Calculated properties

When ditantalum silicide (space group #194) is calculated with r²SCAN, the misfit strain for the best symmetry-preserving match to ZnO(0001) is 4.7 %, the minimum matching area on ZnO(0001) within 2% lattice mismatch is 118 Å², the lattice mismatch strain with ZnO(0001) for the best simple match that retains symmetry is 10.1 % and the strain ε at the optimal simple lattice match with ZnO(0001) is 10.1 %.